Sc4Ir7Ge6 (Im-3m)
functional: rev-vdW-DF2
electronic DOS in a window of about ±0.4 eV centered on the Fermi energy: 0.412 states/eV per atom

TiNb3C2P2 (P3m1), selenium-on-phosphorus substitution (next to 3 Nb and 3 Ti), substituted fraction x = 1/8
functional: PBEsol
electronic DOS in a window of about ±0.4 eV centered on the Fermi energy: 0.308 states/eV per atom

V4W5 (I4/mmm), neutral vanadium-on-tungsten antisite (14-fold site), 27 atoms/cell
functional: PBEsol
electronic DOS in a window of about ±0.4 eV centered on the Fermi energy: 0.881 states/eV per atom

BaSbAs (P21/m)
functional: r²SCAN
electronic DOS in a window of about ±0.4 eV centered on the Fermi energy: 0.305 states/eV per atom